{"compound": "AlNbO4", "space_group": "C2/c", "system": "(110) face, 8.6 Å thick film", "method": "r2SCAN", "electron affinity χ [eV]": 3.85}